Calculated properties

bixbyite yttrium(III) oxide, gold dopant on an yttrium site, Wyckoff 24d, CN = 6 (O), d_avg = 2.28 Å | r²SCAN | QTAIM charge of the Au atom with the defect in the +2 charge state 1.60 e | QTAIM charge of the Au atom with the defect in the 0 charge state 1.13 e | QTAIM charge of the Au atom with the defect in the -2 charge state 0.30 e